DFT results

Ge(100)-(2×1), with one H on each dimer atom, after replacing 6.3 H per nm² by Cl, reaction H(surface) + 1/2 Cl2(g) → Cl(surface) + 1/2 H2(g), 1.28 nm² cell / r²SCAN+rVV10 (remark: this method missed its lab check on metals) / average reaction energy from zero to this coverage: -1.58 eV
cubic yttrium(III) oxide, Si_{Y}-V_{O} complex, defect charge -1, Y site with CN = 6, host d(Y–O) = 2.25–2.33 Å / DFT-r2SCAN (remark: such values missed their lab check, which had only other elements) / initial-state chemical shift of the yttrium 3d binding energy for one atom 4.2 Å from the centre of the defect, referenced to the perfect lattice: -0.51 eV / initial-state chemical shift of the yttrium 3d binding energy for one atom 5.0 Å from the centre of the defect, referenced to the perfect lattice: -0.46 eV
HfZrO4 (Pc), La on Hf's site next to W on Hf's site, polar orthorhombic phase, Hf and Zr in alternate (001) planes, charge -1, spin 1, about C1 symmetry, nucleus: Zr with 7 O at 2.03 to 2.26 Å, 3.45 Å from the atom with the most spin / PBEsol on HSE06 geometries / N↑ − N↓ in the atom's Voronoi cell: 0.010 electrons
amorphous In-Ga-Zn oxide (In:Ga:Zn = 1:3:2), Ga atom (bonded to 4 O; to 6 O without the defect; 2.25 Å from the defect) at an O vacancy with one H 2.5 Å away (charge -1; as H on metal; the missing O was bonded to 2 In, 1 Ga and 1 Zn; the metals nearest to the vacant site are In at 1.8 Å, In at 1.9 Å, Ga at 2.3 Å, Zn at 2.5 Å and Zn at 3.7 Å) / LAK on r²SCAN geometries (remark: such values missed their lab check; a learned potential made the glass; metals trap two of the electrons, and in HSE06 such forms are almost never as stable as charge +1) / ⁷¹Ga quadrupolar coupling constant C_Q: 29.9 MHz
monoclinic HfO2 (P21/c), Al on Hf's site next to Nb on Hf's site, in its lowest form at each charge / DFT-HSE06 (remark: the pair may not be bound; not checked against measurements) / relaxation volume of the defect with charge -2, electron chemical potential at the VBM: -2.1 Å³ / defect relaxation volume in charge state -2 at E_F = E_CBM: -2.3 Å³
an As dangling bond (backed by two Ga and one In) with added Cl near the interface of Al2O3 on In0.5Ga0.5As(110), 0.6 Å into the In0.5Ga0.5As from interface 1, the upper (110) face of In0.5Ga0.5As against Al2O3 / TASK (remark: one site in one model; shallow levels aren't counted; a lower structure may be missing; the passivant doesn't stay bonded at the defect; the defect moves or rebonds away from this site; its depth differs with its charge) / stable defect charge at E_F − E_V = 0, with E_V that of In0.5Ga0.5As: -1 e / charge state with the lowest formation energy for E_F at the CBM of In0.5Ga0.5As: -2 e
hydroxylated bixbyite In2O3(111) (3.4 bridging OH nm⁻²), reaction OH* + H2S → SH* + H2O (surface group's replacement), slab model with a 1.78 nm² lateral cell / rev-vdW-DF2//r²SCAN+rVV10 (remark: not checked against measurements) / adsorption energy of the reactant before it reacts (negative values mean binding): -0.52 eV
monoclinic gallia, Li_{Ga}-H_{i} complex, charge 0, spin 1/2, on the Ga site with 4 O at a mean 1.84 Å, about C1 symmetry, nucleus: Ga with 4 O at 1.83 to 1.86 Å, 3.28 Å from the atom with the most spin / DFT-HSE06 (remark: the isotropic part lacks core polarization) / ⁶⁹Ga principal hyperfine coupling constant (smallest in magnitude): -15.8 MHz / intermediate-magnitude principal value of the ⁶⁹Ga hyperfine tensor: -17.3 MHz / largest-magnitude principal value of the ⁶⁹Ga hyperfine tensor: -17.5 MHz
AlH(CH3) adsorbed on Al-terminated RuAl(100) precovered with 1.9 chd per nm², 1.61 nm² cell, chd: 1,3-cyclohexadiene / r²SCAN+rVV10//rev-vdW-DF2 (remark: the same calculation in rev-vdW-DF2 missed its lab check on clean surfaces) / ΔE_f vs. Al(s) and CH4(g): 0.12 eV
orthorhombic (Pca2_1) Hf0.5Zr0.5O2(001) ferroelectric capacitor with W(110) electrodes at zero bias, ordered-alloy slab of 8 cation planes, bcc W strained to fit the slab, abrupt single-domain approximation, all terminating cations at the upper interface exchanged for Sc with 1/2 O taken out there for each, upward polarization with respect to cubic fluorite / RPBE on r²SCAN+rVV10 geometries (remark: the same calculation in HSE06 missed its lab check; the film became distorted at an interface) / electron injection barrier at the electrode from which the polarization points away: 1.23 eV / n-type Schottky barrier with polarisation pointing towards the interface: 0.71 eV / hole barrier height for polarization directed away from the interface: 2.91 eV / p-type Schottky barrier with polarisation pointing towards the interface: 3.43 eV
cubic ordered Mg0.25Zn0.75Se (P-43m, #215), Al_{i} center, alloy with an ordered atomic arrangement / DD-RSH-CAM (remark: the guest may have taken a host atom's site) / nearest-neighbour Al–Zn distance, charge state +1: 2.44 Å
α-cristobalite SiO2(101) with 4.9 single silanols per nm², band of the bend of OH bonded to Hf and Si (one mode per cell) at the reacting site before the step O-HfBr3* + NH3 → O-HfBr2(NH2)* + HBr (earlier: HfBr4 binds at O-H and loses Br as HBr), 1.6 nm² cell / HSE06-D3(BJ) (remark: such values missed their lab check in r2SCAN+rVV10) / harm. freq.: 1132 cm^-1
one adsorbed titanium atom at a step with a triangular microfacet (B type) on the (111) surface of rhodium / RPBE (remark: the same calculation in r2SCAN+rVV10 missed its lab check on metal adatoms) / atomic adsorption energy at the ascending step edge, relative to the free atom (negative if bound): -6.395 eV
the reaction Ru(acac)3* → Ru(CH3C(O)CHC(CH2)O)(acac)2* + H* on Ru(0001) precovered with 5.7 CO per nm², 1.59 nm² cell, acac: acetylacetonate / optB88-vdW//rev-vdW-DF2 (remark: the same calculation in rev-vdW-DF2 missed its lab check on clean surfaces' barriers) / intrinsic activation energy of the surface step, from the adsorbed reactant: 0.34 eV / transition-state energy relative to that on the clean surface, both referenced to the gas phase: 0.24 eV
4H-SiC (P63mc), Si on C's site next to interstitial N, in its lowest form at each charge / DD-r²SCAN (remark: the pair may not be bound; not checked against measurements) / relaxation volume of the defect with charge -1, electron chemical potential at the VBM: 26.0 Å³ / defect relaxation volume in charge state -1 at E_F = E_CBM: 25.6 Å³ / dΔE_f/dε for (001) in-plane biaxial strain (positive in tension), q = -1, ε_F = 0 at the VBM: -724 meV/% / dE_f/dε for uniaxial stress ∥ [100] (ε > 0 in tension, q = -1, E_F = E_VBM, min. over orientations): -373 meV/% / strain coefficient of the formation energy (tension positive) for uniaxial loading along [100] with free lateral relaxation, most positive over orientations, charge -1, Fermi level at E_V: -216 meV/%
amorphous InGaZnO4 (cooled at 3 K/ps), O atom (bonded to 1 In, 1 Ga and 1 Zn; 3.51 Å from the defect) at interstitial H (charge -1; as a hydroxyl; nearest metals Zn at 2.5 Å, In at 2.5 Å, Zn at 2.5 Å, In at 2.6 Å and Zn at 2.6 Å) / DFT-r2SCAN (remark: not checked against measurements; a learned potential made the glass; it may ionize in a larger cell; metals trap two of the electrons, and in HSE06 such forms are almost never as stable as charge +1; includes a lasting rearrangement of the glass; without the cell's charged background, about 0.2 eV higher per unit of positive charge; with the core hole its sign may differ) / initial-state chemical shift of the O 1s binding energy from its mean in the defect-free film: -0.52 eV / initial-state O 1s core-level binding energy shift relative to the same atom in the defect-free structure: -0.44 eV
out-diffusion of H toward the ferromagnetic Ni(111) surface, subsurface (up to 2.15 Å deep) → surface, most stable site of each, for the weakest-bound H at 14.7 atoms/nm² (7/cell), others still adsorbed / r²SCAN+rVV10 on rescaled rev-vdW-DF2 geometries (remark: not checked against measurements; the saddle leads to a state with another adatom moved) / energy barrier for the entire pathway, neglecting zero-point vibrational energy: 0.16 eV
transition state in the aqueous cleavage of the Si-H bond of SiH-H on an edge of a ten-atom cage cut from silicon and capped with H, as on a (100) face (a cluster model of silicon) by acid hydrolysis with H3O⁺, 3 further explicit waters, etchant at 1 mol/L, direct path with no adduct; at this point: Si-O forms, Si-H breaks and 2 H transfers / B3LYP-D4/C-PCM / Si–H_LG distance (LG: leaving group): 1.736 Å / unsigned wavenumber of the imaginary mode: 596 cm^-1 / incipient Si–O bond length: 2.006 Å / angle of the bond being formed to the leaving-group bond: 178 deg
transition state of the gas-phase abstraction Ni(EtCp)2 + F → Ni(cyclo[C(CHCH3)CHCHCHCH])(EtCp) + HF, on the doublet potential energy surface / ωB97X-D3(BJ) / r(C–H) for the bond being broken: 1.22 Å / order of the breaking carbon-hydrogen bond from Mayer analysis: 0.67 / d(F–H) of the forming bond: 1.39 Å / BO_Mayer(F–H) of the forming bond: 0.28
unmodified tantalum (110), ordered monolayer of the sulfonic acid C6H6O3S (R-SO3H → RSO3* + ½ H2, R = phenyl), coverage 3.72 molecules nm⁻², 2 per surface cell / rev-vdW-DF2 (remark: this kind of calculation missed its lab check; such changes were mostly too negative; a ring has leant over, and binds through its carbons) / ΔΦ: -0.09 eV
otherwise H-terminated Si(110), band of the Si-H stretch of SiH bonded to three Si (2 modes per cell) beside the reacting site before the step SiHCl3(g) → SiHCl2* + Cl* (at two bonded surface atoms (bare Ge and bare Ge)), computational cell 1.3 nm² in area / DFT-PBEsol (remark: not checked against measurements; rough, from few k-points) / infrared intensity per cell, sum of the two in-plane polarizations: 150 km/mol
gaseous Nb(O)Et3⁻, doublet, anion of: triethyloxoniobium / ωB97X-D3(BJ) / Nb-O internuclear distance: 1.735 Å / shortest distance from the central niobium atom to a ligand carbon atom: 2.218 Å / longest Nb(center)–C(ligand) distance: 2.258 Å / minimum C-Nb-C angle: 100 deg / ∠(C–Nb–C)_max: 112 deg / minimum bond angle θ(C–Nb–O): 104 deg
AlN (P63mc) at a doping level of 1.3×10²¹ cm⁻³ (2.78% substitution of Al by Si), dopants neutral and periodically arranged, cell fixed at undoped r2SCAN, Wyckoff site symmetry m, no SOC / LAK on r²SCAN geometries (remark: not checked against measurements; another form is close in energy, and other methods may prefer it; other states lie between the host-like edges) / calculated bandgap shift upon doping, measured between the host-like band edges: 0.002 eV
nitrogen substituting for oxygen near the interface of amorphous SiO2 on amorphous InGaZnO4, z = 6.5 Å into a-InGaZnO4 (z = 0 at interface 1), bonding neighbors: 1 Ga, 1 In, 1 Zn / DFT-r2SCAN (remark: one site in one model; the glass itself may hold the carrier; includes a wider rearrangement of the stack; not converged with the cell's size; an unsure charge correction; the same calculation in HSE06 missed its lab check) / Fermi level above the amorphous InGaZnO4 VBM at which charge states +4 and -1 have equal formation energy: 1.23 eV